DFT results

| formula | space group | system | method | computed electronic band gap [eV] |
|---|---|---|---|---|
| In2GaAlN4 | P3m1 | P3m1 order with 30% unlike pairs | DFT-LDA | 0.51 |